Computed values

Task: estimate the r2SCAN+rVV10 with HSE06 band edges result for a Bi2Te2S(0001)/ferroelectric orthorhombic HfO2(100) stack.
Answer: valence offset (film less substrate) 3.08 eV